Calculated properties

| Crystal | Case | Method | net Bader charge of one nitrogen atom located 1.1 Å from the centre of the defect [e] | Average partial charge from Bader analysis of 2 nitrogen atoms 2.3 Å away from the defect center [e] | Average partial charge from Bader analysis of 2 gallium atoms 2.7 Å away from the defect center [e] | Average partial charge from Bader analysis of 2 nitrogen atoms 2.7 Å away from the defect center [e] | net Bader charge of one nitrogen atom located 3.1 Å from the centre of the defect [e] | net Bader charge of one gallium atom located 3.5 Å from the centre of the defect [e] |
|---|---|---|---|---|---|---|---|---|
| GaN | cadmium replacing gallium neighboring boron replacing gallium, defect charge of -1 | DFT (r2SCAN) | -1.75 | -1.71 | 1.60 | -1.59 | -1.72 | 1.60 |